Computed values

DFT (r2SCAN) predicts that cubic As1 Pd7 (Fm$\bar{3}$m) has a plasma frequency ω$_p$ of 3.30 eV, a square root of the mean-square Fermi velocity of 2.20 ×10⁵ m/s, a ρ·λ of 11.2 ×10⁻¹⁶ Ω m² and a transport spin polarisation of -24 %.
DFT (r2SCAN) predicts that monoclinic In1 Pd1 Sn2 (P2$_1$/m) has a plasma frequency ω$_p$ of 5.84 eV, a square root of the mean-square Fermi velocity of 8.64 ×10⁵ m/s, a ρ·λ of 13.2 ×10⁻¹⁶ Ω m², a smallest intraband plasma frequency of 5.50 eV, a maximum Drude plasma frequency of 6.17 eV and a resistivity–mean free path product along the best axis of 12.2 ×10⁻¹⁶ Ω m².
DFT (r2SCAN) gives Li3Sc2HfS6 (C2/m) a plasma frequency ω$_p$ of 2.62 eV, a square root of the mean-square Fermi velocity of 3.91 ×10⁵ m/s, a ρ·λ of 30.0 ×10⁻¹⁶ Ω m², a smallest intraband plasma frequency of 1.74 eV, a maximum Drude plasma frequency of 2.99 eV and a resistivity–mean free path product along the best axis of 24.0 ×10⁻¹⁶ Ω m².
r2SCAN+rVV10 predicts that tetragonal Co1 P1 Sr1 (P4/nmm) has a plasma frequency ω$_p$ of 2.91 eV, a square root of the mean-square Fermi velocity of 4.17 ×10⁵ m/s, a ρ·λ of 24.8 ×10⁻¹⁶ Ω m², a smallest intraband plasma frequency of 2.08 eV, a maximum Drude plasma frequency of 3.24 eV and a resistivity–mean free path product along the best axis of 19.9 ×10⁻¹⁶ Ω m².
DFT (r2SCAN) gives orthorhombic Ag4 Ca1 Zn1 (Pmma) a plasma frequency ω$_p$ of 5.13 eV, a square root of the mean-square Fermi velocity of 7.50 ×10⁵ m/s, a ρ·λ of 15.0 ×10⁻¹⁶ Ω m², a smallest intraband plasma frequency of 4.04 eV, a maximum Drude plasma frequency of 5.77 eV and a resistivity–mean free path product along the best axis of 12.8 ×10⁻¹⁶ Ω m².
DFT (r2SCAN) gives Sc2ZrSe (Cmcm) a plasma frequency ω$_p$ of 3.19 eV, a square root of the mean-square Fermi velocity of 3.16 ×10⁵ m/s, a ρ·λ of 16.2 ×10⁻¹⁶ Ω m², a smallest intraband plasma frequency of 1.61 eV, a maximum Drude plasma frequency of 4.21 eV and a resistivity–mean free path product along the best axis of 10.0 ×10⁻¹⁶ Ω m².
r2SCAN+U predicts that W2O5 (P2/m) has a plasma frequency ω$_p$ of 3.35 eV, a square root of the mean-square Fermi velocity of 6.61 ×10⁵ m/s, a ρ·λ of 31.8 ×10⁻¹⁶ Ω m², a smallest intraband plasma frequency of 0.22 eV, a maximum Drude plasma frequency of 5.78 eV and a resistivity–mean free path product along the best axis of 10.8 ×10⁻¹⁶ Ω m².
DFT (r2SCAN) gives tetragonal Au1 Zn2 (I4/mmm) a plasma frequency ω$_p$ of 8.69 eV, a square root of the mean-square Fermi velocity of 13.6 ×10⁵ m/s, a ρ·λ of 9.14 ×10⁻¹⁶ Ω m², a smallest intraband plasma frequency of 8.54 eV, a maximum Drude plasma frequency of 8.76 eV and a resistivity–mean free path product along the best axis of 9.03 ×10⁻¹⁶ Ω m².